DFT results

According to rev-vdW-DF2 with spin-orbit coupling, an anti-aligned SnS2 bilayer with a lateral offset midway between those of AbC AcB and AbC BaC stacking (sites labeled bottom to top, uppercase for anions, carriers induced equally by top and bottom gates, Fermi-Dirac occupations at 300 K, frozen geometry) (remark: not checked against measurements) has an electronic free energy relative to AbC AcB stacking with 3×10¹³ electrons per cm² of 17.23 meV per unit cell. At the rev-vdW-DF2 level, adsorbed layer of Zn atoms on Ru(0001) (surface cell area 1.02 nm²) (remark: not checked against measurements; lies above a mixture of thinner and denser layers in rev-vdW-DF2) shows a mean adsorption energy per adsorbate (negative if bound) (3.9 per nm²) of -1.71 eV, a mean adsorption energy per adsorbate (negative if bound) (5.9 per nm²) of -1.72 eV, a mean adsorption energy per adsorbate (negative if bound) (7.9 per nm²) of -1.76 eV, a mean adsorption energy per adsorbate (negative if bound) (9.8 per nm²) of -1.77 eV, a mean adsorption energy per adsorbate (negative if bound) (11.8 per nm²) of -1.82 eV and a mean adsorption energy per adsorbate (negative if bound) (13.8 per nm²) of -1.85 eV. According to scalar-relativistic r2SCAN, an isolated system of one neutral indium atom and one neutral rhenium atom (lowest state found, referenced to the free atoms) (remark: not checked against measurements) has an interaction energy (0.9 Å apart) of 443.1 eV and an interaction energy (1 Å apart) of 278.1 eV. According to r2SCAN+rVV10, the reaction C2H4(g) → C2H4* (addition to dangling bonds; one C atom bonds to each site) at two neighbouring rebonded atoms at a step's foot (bare Si and bare Si) on clean stepped Si(001)-2×1 with rebonded SB steps (4.73 nm² surface cell) (remark: not checked against measurements; the steps were kept buckled, though a level form with spins is lower in some methods) has an adsorption energy before reaction (negative if bound) of -0.85 eV. At the HSE06 on r2SCAN geometries level, a Ga atom (bonded to 4 O; 2.43 Å from the defect) at an O vacancy holding two H (charge +2; as one H on metal and a hydroxyl; the missing O was bonded to 1 In, 1 Ga and 2 Zn; nearest metals In at 2.0 Å, Zn at 2.2 Å, Zn at 2.4 Å, Ga at 2.6 Å and Zn at 3.5 Å) in a-In–Ga–Zn–O with cation ratio In:Ga:Zn = 1:1:2 (remark: such values missed their lab check; a learned potential made the glass; includes a lasting rearrangement of the glass) shows a quadrupole coupling C_Q of ⁷¹Ga of -20.3 MHz. At the PBEsol level, ZrO2:Sn (Pca2₁, Sn on 3.12% of cation sites) (stress-free, single Zr31SnO64 special quasirandom structure, collective polarization reversal through the Pbcm intermediate with oxygen crossing the cation planes) (remark: the same calculation in r2SCAN+rVV10 missed its lab check; real films switch at far lower fields) shows an intrinsic coercive field from the path's steepest slope (forward) of 14.2 MV/cm and an intrinsic coercive field from the path's steepest slope (backward) of 14.2 MV/cm. According to r2SCAN+rVV10, a C atom (bonded to 3 H and Si; one of 2 alike) of intact adsorbed SiMe2(NMe2)2 on amorphous InGaZnO4 with 6.9 OH groups/nm² (0.86 nm⁻² coverage) (remark: one small patch, and a learned potential made the glass; the surface is metastable, as it has a lower form; a bond of the surface opens) has a shortest bond length C-H of 1.09 Å, a longest bond length C-H of 1.10 Å, a bond length C-Si of 1.85 Å and a height above the adsorbate-free surface's top heavy atom of 2.8 Å. At the ωB97M-V//ωB97X-D3(BJ) level, the gas-phase ligand exchange MoO2Br2 + SiH2Cl2 → MoO2BrCl + SiH2BrCl shows a Eckart tunneling factor at the highest transition state (100 °C) of 1, a Eckart tunneling factor at the highest transition state (200 °C) of 1, a Eckart tunneling factor at the highest transition state (300 °C) of 1 and a Eckart tunneling factor at the highest transition state (400 °C) of 1.